Calculated properties

GGA-PBEsol gives potassium-doped HfO2, antipolar orthorhombic phase (Pbca), 6.25% of cation sites doped, 4.69% of oxygen sites vacant as compensation (stress-free, one quasi-random Hf30K2O61 cell) (remark: not checked against measurements) a shortest lattice parameter of the pseudocubic cell of 4.984 Å, a b_pc (a_pc ≤ b_pc ≤ c_pc) of 5.111 Å and a longest cell edge in the pseudocubic setting of 5.235 Å. transition-state theory on r2SCAN+rVV10 gives one triplet O2 molecule in x = 1.75 composition of a-SiOₓ modeled by Si40O70 (at one cell's bottleneck, in a ring of 7 Si and 6 O atoms, centred 2.34 Å from the nearest atom of the undisturbed glass, closest contact O to O 2.63 Å) (remark: not checked against measurements; the glass is a bond-switching model; the search can miss sites where the gas takes an electron or reacts; may hold only below about 10^5 Pa; uncertain by an order of magnitude or more; a real film may be far more permeable) a log_10 of the 25 °C dilute-gas permeability through that cell, expressed in mol s⁻¹ m⁻¹ Pa⁻¹ of -19.4. HSE06 on r2SCAN geometries predicts that a Ga atom (bonded to 5 O; 2.70 Å from the defect) at interstitial H (charge +1; as a hydroxyl; nearest metals Ga at 2.3 Å, Ga at 2.5 Å, Ga at 2.5 Å, Ga at 2.7 Å and Ga at 3.2 Å) in amorphous ternary oxide containing indium and gallium in a mole ratio of 1 to 5 (remark: such values missed their lab check; a learned potential made the glass) has a C_Q(⁷¹Ga) of -14.6 MHz. r²SCAN gives Sr replacing Al in Ga7AlAs8 (F-43m) (an ordered alloy) a number of singly occupied orbitals in the 0 charge state of 1, a number of singly occupied orbitals in the -1 charge state of 0.0 and a local magnetic moment on the Sr atom in charge state 0, within its PAW sphere of 0.04 Bohr magnetons. r²SCAN predicts that a Zn atom (bonded to 4 O; 2.36 Å from the defect) at an O vacancy (charge 0; the missing O was bonded to 1 Ga and 3 Zn; nearest metals Zn at 1.6 Å, Ga at 1.6 Å, Zn at 2.4 Å, Zn at 2.4 Å and Ga at 3.2 Å) in amorphous ternary oxide containing gallium and zinc in a mole ratio of 1 to 5 (remark: not checked against measurements; a learned potential made the glass; with the core hole its sign may differ) has an initial-state Zn 1s core-level shift (CLS) from the mean Zn binding energy in the defect-free film of 0.28 eV and a Zn 1s BE shift (initial state only, same atom, defective minus pristine) of 0.02 eV. PBEsol ΔSCF on HSE06 geometries predicts that an In atom (bonded to 5 O at 2.08 to 2.26 Å; 5.6 Å from the defect's centre; 1.1 Å into the amorphous InGaZnO4 from the interface) at an O vacancy with added H (charge +3; 0.4 Å into the amorphous InGaZnO4 from the interface) in a stack of amorphous InGaZnO4 capped with amorphous Al2O3 (remark: atoms' shifts narrowly missed their lab check; one small model of the interface; includes a wider rearrangement of the stack; an unsure alignment; atoms move off their sites; the passivant doesn't stay bonded at the defect) has an In 3d BE shift (reference: mean peak position inside the amorphous InGaZnO4, defect absent) of 0.56 eV, an In 3d core-level shift in the initial-state approximation, relative to the average for atoms inside the amorphous InGaZnO4 in the absence of the defect of 0.55 eV and a final-state shift ΔE_FS(In 3d) vs. the mean line inside a-InGaZnO4 without the defect of 0.01 eV. a mean-field microkinetic model on optB88-vdW//rev-vdW-DF2 (worse than guessing on published processes) predicts that thermal ALD of TaSi2 on Si-terminated TaSi2(10-12) from Ta(CH3)3Cl2, then Si2Cl6, then H2 (doses: 10 Pa for 2 s then 100 Pa for 10 s then 100 Pa for 10 s, with 5 s purges) (remark: this model missed its lab check; the model has no sink for the precursor's carbon, so any that stays limits growth; saturation is unsure, as dense layers rebuild the surface; no growth of TaSi2, with solid TaC favoured; that may be false, as this functional puts deposition too far uphill; not yet steady) has a net per-cycle Si growth at 200 °C of -0.060 atoms/nm². RPBE//rev-vdW-DF2 gives the reaction Co(tmeda)Cl2* → Co(CH3N(CH2)CH2CH2N(CH3)CH3)Cl2* + H* on Si-terminated CoSi2(111) precovered with 2.7 N(CH3)2 per nm² (1.49 nm² cell, tmeda: tetramethylethylenediamine) (remark: the clean surface was searched harder than the layer; it binds differently on the clean surface; further bonds break past the saddle) a change in transition-state energy from the clean surface, with both energies relative to the gas of 2.30 eV. HSE06 predicts that Sb replacing Cd in Mg3CdTe4 (P-43m) (an ordered alloy) (remark: spin-orbit coupling matters here, and is left out; the host's gap may be too narrow) has a (+/0) defect level above the top of the valence band of 1.69 eV, a (+/0) defect level below the bottom of the conduction band of 1.07 eV, a (0/-) defect level above the top of the valence band of 2.12 eV and a (0/-) defect level below the bottom of the conduction band of 0.64 eV. DD-PBE0 on HSE06 geometries gives Al on La's site next to a vacancy of O in hexagonal La2O3 (P-3m1) (charge -1, spin 1/2, on the O site with 4 La at a mean 2.39 Å, about Cs symmetry, nucleus: La with 7 O at 2.36 to 2.83 Å, 3.79 Å from the atom with the most spin, mean of 2 alike) a Voronoi spin population of the atom of 0.027 electrons. rev-vdW-DF2 gives the reaction Ni(dmap)2* → Ni(dmap)* + dmap* on Ni/Si-terminated NiSi(111) precovered with 2.6 H per nm² (1.54 nm² cell, dmap: 1-dimethylamino-2-propoxide) (remark: this method missed its lab check on clean surfaces' barriers) a transition-state energy relative to the adsorbed reactant of 0.35 eV and a saddle-point energy with respect to the gaseous reactant of -3.64 eV. r²SCAN gives an O atom (bonded to 3 Ga; 3.07 Å from the defect) at an O vacancy (charge 0; the missing O was bonded to 3 Ga; nearest metals Ga at 1.5 Å, Ga at 1.6 Å, Ga at 2.2 Å, Ga at 3.1 Å and Zn at 3.5 Å) in amorphous ternary oxide containing gallium and zinc in a mole ratio of 5 to 1 (remark: not checked against measurements; a learned potential made the glass; with the core hole its sign may differ) an initial-state O 1s core-level shift (CLS) from the mean O binding energy in the defect-free film of -0.52 eV and an O 1s BE shift (initial state only, same atom, defective minus pristine) of -0.35 eV. r2SCAN ΔSCF on r2SCAN+rVV10 geometries gives a Ta atom (in C8H24N4Ta; bonded to 4 N, and to N of the surface) of the adsorbed product of the step N-H* + Ta(NMe2)5 → N-Ta(NMe2)4* + HNMe2 on TiN(111), with a full layer of NH in the places of the next N (coverage 1.08 per nm²) (remark: its lab check passed, but had no case like this; an idealized termination; its calibration, in a metal, may not carry over; the product may have lower forms; less sure for a transition metal in a compound) a Ta 4f7/2 BE (vs. E_F, one-point calibration to experiment) of 24.93 eV. PBEsol on HSE06 geometries gives N replacing P complexed with O replacing P in InP (charge 0, spin 1/2, about Cs symmetry, nucleus: P with 4 In at 2.55 to 2.60 Å, 4.44 Å from the atom with the most spin, mean of 2 alike) (remark: the isotropic part lacks core polarization; in a test radical the isotropic part was over 25% off the all-electron value) a ³¹P isotropic hyperfine interaction a_iso of 50.4 MHz and a ³¹P anisotropic hyperfine coupling constant b (A∥ = a + 2b) of 4.35 MHz. PBE0-D3(BJ)/SMD//B3LYP-D4 gives HF2⁻-mediated Si–O bond scission in the SiO2 model cluster SiF3-OSi(OH)3 in water (2 further explicit waters, etchant at 1 mol/L, associative path) (remark: this method missed its lab check; the change with temperature is unreliable) a log10 of the Eyring rate constant per bond (s⁻¹) at 80 °C and 1 M etchant of 7.6. PBEsol on HSE06 geometries predicts that Zn replacing Al complexed with Zn replacing Al in alpha-Al2O3 (R-3c) (charge 0, spin 1, about Ci symmetry, nucleus: O with 3 Al at 1.83 to 1.97 Å and 1 Zn at 2.10 Å, 2.61 Å from the atom with the most spin, mean of 2 alike) (remark: HSE06, which gave the structure, may spread the hole too far) has an isotropic ¹⁷O hyperfine constant A_iso of -3.18 MHz, an axial component of the ¹⁷O hyperfine tensor, (A∥ − A_iso)/2 of -5.91 MHz, an oxygen-17 quadrupole coupling constant (QCC) of 1.81 MHz and a Voronoi spin population of the atom of 0.074 electrons. r2SCAN with semicore states predicts that an O atom (bonded to 4 Zn at 1.93 to 2.04 Å) in amorphous ternary oxide containing indium and zinc in a mole ratio of 1 to 3 (defect-free, quenched sample 5) (remark: such values missed their lab check; a learned potential made the glass) has a NQCC C_Q for ¹⁷O of -1.80 MHz. rev-vdW-DF2 gives an ordered monolayer of the carboxylic acid C13H10O2 (R-COOH → RCOO* + ½ H2, R = biphenyl-4-yl) on clean Co(0001) single-crystal surface (3.81 molecules per nm², 2 per cell) (remark: this kind of calculation missed its lab check) a monolayer thickness (top atom of the uncoated surface to top atom of the molecules, excluding H) of 10.3 Å. optB86b-vdW on r2SCAN geometries gives vacancy-assisted Ir migration in WSi2 (I4/mmm) (starting from Ir on Si's site and a vacancy of Si, whose lowest pair has Ir moved to W's site) (remark: the same calculation in r2SCAN missed its lab check; may not be converged with the cell's size; an upper bound; sensitive to the numerical settings) an activation energy for diffusion with a frozen-in vacancy concentration of 0.27 eV. r²SCAN predicts that an O atom (bonded to 4 In; to 3 In without the defect; 3.75 Å from the defect) at interstitial H (charge -1; as a hydroxyl; nearest metals Ga at 2.4 Å, In at 2.4 Å, In at 2.5 Å, In at 2.7 Å and In at 3.5 Å) in amorphous In-Ga oxide (In:Ga = 3:1) (remark: such values missed their lab check; a learned potential made the glass; metals trap two of the electrons, and in HSE06 such forms are almost never as stable as charge +1; includes a lasting rearrangement of the glass) has a NQCC C_Q for ¹⁷O of 4.01 MHz and an asymmetry parameter of the nuclear quadrupole interaction of 0.58. r²SCAN predicts that Sn at a substitutional site complexed with Zn at a substitutional site in Si (net spin 0 μB at charge 0 and 1 μB at charge -1) (remark: such barriers missed their lab check, and real ones can be far lower) has an electron capture barrier E_b (classical, CCD, initial charge state q = 0) of 0.53 eV and a nonradiative electron capture barrier in the Marcus approximation, charge state 0 before capture of 0.69 eV. HSE06 on r2SCAN+rVV10 geometries gives rs-GaN with 4.17 cation% Be and 4.17 cation% Si (stress-free, one quasi-random Ga44Be2Si2N48 cell) (remark: not checked against measurements) a valence band offset relative to the wurtzite phase (anion-aligned) of 0.12 eV and a conduction band minimum relative to that of the wurtzite phase, anion-aligned of -1.20 eV. r2SCAN+rVV10 predicts that the reaction Al-O + NH3 → Al-NH2 + H-O of one molecule with one Al-O bond in Al3O3N glass (at one 1.78 Å bond picked for a low transition state and for a low product, with the attacked Al bonded to 4 O and 1 N, and the leaving O to 3 Al at angles of 131° and 134° to the bond, with the molecule beside it, before it reacts) (remark: a learned potential made the glass; other bonds change too) has a q_Bader(attacked Al) of 2.48 e, a Bader charge of the leaving oxygen of -1.65 e, a Bader charge on the N atom of the molecule of -1.50 e and a Bader charge on the transferred H atom of 0.50 e. RPBE//r2SCAN+rVV10 gives the reaction Cd* + 2 F* + H(Me2amd)(g) → Cd vacancy + CdF(Me2amd)(g) + HF(g) (Me2amd = N,N'-dimethylacetamidinate) at a top Cd atom (originally bonded to 7 F) on CdF2 (111) surface (1.50 nm² cell) (remark: r2SCAN+rVV10 missed its lab check on which materials etch) an overall energy of reaction per atom etched of 2.46 eV. r2SCAN+rVV10 on rev-vdW-DF2 geometries gives an ordered monolayer of the sulfonic acid C12H26O3S (R-SO3H → RSO3* + H*, R = dodecyl, H* on a surface anion) on pristine m-ZrO2(001) (remark: this kind of calculation missed its lab check; at one density or more, includes a rearrangement of the surface) a surface coverage giving the lowest energy per molecule, out of 2.48 and 3.73 of 3.73 molecules/nm². transition-state theory on HSE06-D3(BJ)//r2SCAN+rVV10 with a CCSD(T) cluster correction predicts that the etch step (*N)2(*NH)Si(CH3) + HF(g) + H2O(g) → (*N)2SiF(CH3)···*NH2 + H2O(g) (HF adding across the Si-N back bond (to *NH), with H2O as the proton's relay) on β-Si3N4(0001) with 6.0 NH2 and 6.0 NH per nm² (1.50 nm² cell) (remark: r2SCAN+rVV10 missed its lab check on barriers; a proton is already shared or passed in the adsorbed state; the products lie above the transition state) has a log10(k/s⁻¹) for barrier crossing from the adsorbed state at 25 °C of -11.3, a log10(k/s⁻¹) for barrier crossing from the adsorbed state at 250 °C of -1.5 and a log10(k/s⁻¹) for barrier crossing from the adsorbed state at 600 °C of 3.7. r²SCAN gives an O atom (bonded to 3 In; to 4 In without the defect; 3.37 Å from the defect) at an O vacancy (charge +2; the missing O was bonded to 4 In; nearest metals In at 2.5 Å, In at 2.5 Å, In at 2.5 Å, In at 2.7 Å and In at 3.5 Å) in In2O3 in the amorphous phase (remark: not checked against measurements; a learned potential made the glass; without the cell's charged background, about 0.2 eV higher per unit of positive charge; with the core hole its sign may differ) an initial-state O 1s core-level shift (CLS) from the mean O binding energy in the defect-free film of 0.16 eV and an O 1s BE shift (initial state only, same atom, defective minus pristine) of 0.20 eV. harmonic transition-state theory on RPBE//rev-vdW-DF2 predicts that the reaction SiBr2* → SiBr* + Br* on Si-terminated ZrSi2(021) (axes c < a < b) has a log10 k_fwd (s⁻¹) at 200 °C of 10.2, a log10 k_fwd (s⁻¹) at 300 °C of 10.6, a log10 k_fwd (s⁻¹) at 400 °C of 10.8, a log10 k_b (s⁻¹ per site, unit coverages) at 300 °C of 2.7 and a log10 of the probability of reaction per surface impingement from the gas at 300 °C of 0.0. LC-ωPBE-D3(BJ)/SMD//B3LYP-D4 gives the Si-Si bond scission of the silicon model cluster SiH3-SiH3 by F⁻ in water (2 further explicit waters, etchant at 1 mol/L, associative path) (remark: this method missed its lab check; rough, as its top isn't a saddle) a ΔG‡ at 25 °C (maximum rise in G from the reactants or any prior minimum) of 97.7 kJ mol⁻¹ and a log10 of the Eyring rate constant per bond (s⁻¹) at 25 °C and 1 M etchant of -4.3. HSE06 predicts that Na replacing Mg complexed with the Mg vacancy in MgO (charge -1, spin 1, about C2v symmetry, nucleus: Na with 6 O at 2.21 to 2.25 Å, part of the defect, 2.25 Å from the atom with the most spin) has an e²qQ/h for ²³Na of -2.19 MHz, a nuclear quadrupole coupling asymmetry η of 0.50, a Voronoi spin population of the atom of -0.001 electrons, a s-orbital spin population in the atom's PAW sphere of -0.001 electrons and a p-orbital spin population in the atom's PAW sphere of -0.001 electrons. HSEsol gives Y replacing Zr complexed with Y replacing Zr in ZrSiO4 (I41/amd) (in its lowest form at each charge) (remark: the supercell may bias an open shell's anisotropy; not checked against measurements) a lowest eigenvalue of the elastic dipole tensor in charge state -1, with the Fermi level at the VBM (positive for lattice expansion) of 22.5 eV, an intermediate principal value of the elastic dipole tensor (positive = expansive) for charge state -1, Fermi level at the VBM of 25.2 eV and an elastic dipole tensor, max. principal value (q = -1, E_F at VBM, > 0 for expansion) of 26.1 eV. r2SCAN+rVV10 with PBEsol's Born charges and ε∞ predicts that perovskite SrHfO3:Zn,Nb (1 Zn_Hf + 2 Nb_Hf per 8 f.u.) (lowest arrangement found, stress-free, space group P-1, pseudocubic axes a ≤ b ≤ c, single domain at 0 K and fixed strain) (remark: not checked against measurements) has a ΔD/(ε_0 ΔE) along b between E = ±1 MV/cm of 37.4, a P(1 MV/cm) − P(0) along b of 3.22 μC/cm2 and a W_st (1 MV/cm, E ∥ b) of 1.60 J/cm³.